Calculated properties

1. C<sub>18</sub>H<sub>14</sub>N<sub>4</sub>S<sub>3</sub> (C2/c, monoclinic): r2SCAN+rVV10 shifted to the HSE06 gap refractive index for 589 nm light polarised parallel to the a-axis 1.62, refractive index n along [010] at λ = 589 nm 2.42, refractive index at 589 nm normal to the ab plane 2.58
2. AlAg<sub>8</sub>Ca<sub>3</sub> (R3m, rhombohedral): DFT (r2SCAN) lightness (L*) 87, CIELAB a* 0.00, CIELAB b* (+ yellow, − blue) 8, CIELAB chroma C* 8